Calculated properties

## NiNbGe (Pnma, no. 62)
WC results
remark: doubtful: it includes the strain energy of another functional's geometry
E_f: -0.53 eV/atom

## ordered Cd0.2Hg0.4Mg0.4S0.8Se0.2 (Imm2, no. 44)
r2SCAN-L results
remark: doubtful: it includes the strain energy of another functional's geometry
E_f: -0.73 eV/atom